Calculations on subsurface interstitial N under the Si-terminated MnP-type RhSi(011) surface (axes b < a < c, N adlayer of 10.1 atoms/nm² (8 per cell), minimum-energy site ≤ 2.15 Å deep for the most weakly bound atom, with the rest left on the surface) with BEEF-vdW on rescaled rev-vdW-DF2 geometries (remark: the same calculation in rev-vdW-DF2 missed its lab check on pure metals; a whole plane shifted sideways, so it may depend on the slab's size; in this small cell a structure with slid planes lies lower; reference state: metastable, as a structure with a displaced host atom lies over 1 eV lower) yield an energy relative to adsorbed N of 0.15 eV.